First-principles data

With LDA, we obtain for RuWMo$_{2}$CN (C2) (remark: doubtful: it includes the strain energy of another functional's geometry) a Mo$_{3}$RuCN–W$_{3}$RuCN mixing energy (Imm2 endmembers as reference) of 10.33 meV/atom.